Computed values

* Cl₄CuSr (I4/mcm, #140): SevenNet-0 (machine-learned potential) stiffness matrix element C44 8.54 GPa, Poisson's ratio (Hill) 0.351, longitudinal sound velocity v_l (polycrystalline) 3.939 km/s, S-wave velocity of the polycrystalline material 1.889 km/s, Θ_D (elastic) 214.8 K